formula & symmetry & case & method & remark & result \\
\hline
Ti-Cu-Al compound Ti4CuAl & P4/mmm & neutral titanium-on-copper antisite defect, calculated in a cell of 24 atoms & DFT (PBEsol) & - & near-Fermi-level density of states (DOS, window half-width ≈ 0.4 eV) 1.087 states/eV per atom \\
scandium silver tin sulfide ScAgSnS3 & Cmcm & (010)-oriented surface, 13.7 Å thin film & HSE06 hybrid DFT & - & electron affinity (EA) 3.97 eV \\
antiferrodistortive strontium titanate & - & cadmium substituting for titanium, 1 out of 8 & DFT (PBEsol) & doubtful: the cell isn't fully relaxed & cell spin magnetic moment 0.486 μ_B; largest on-site spin moment 0.032 μ_B \\
strontium telluride Sr4Te3 & R-3m & neutral strontium-site vacancy (6-fold site), calculated in a cell of 28 atoms & HSE06 hybrid DFT & doubtful & cell spin magnetic moment 2 μ_B \\